[DFT-PBEsol] In3BP4 (space group P-43m), at 2 GPa: mean electron effective mass = 0.27 m_e